Computed values

With PBE, we obtain for Cs₂CrZrN₄ (I-4) a D_calc of 4.67 g/cm³, a formation energy with respect to competing phases of 32 meV atom⁻¹ and a crystal binding energy relative to isolated atoms of 4.77 eV per atom.